| Formula | System | Method | Remark | Core-level W 4f7/2 binding energy (from the Fermi level, calibrated to one measured line) [eV] | Core-level W 4f7/2 binding-energy shift (relative to the substrate's own line) [eV] |
|---|---|---|---|---|---|
| bare W(110) | surface W atom (bonded to 10 W, and to O and C of the adsorbate; 0.1 Å above the adsorbate-free surface's top heavy atom; one of 3 alike) beside the adsorbed product of the step Ni(CO)4 → Ni(CO)3* + CO*, coverage 0.88 per nm² | PBEsol ΔSCF on r²SCAN+rVV10 geometries | its lab check passed, but had no case like this; the product may have lower forms | 31.49 | 0.10 |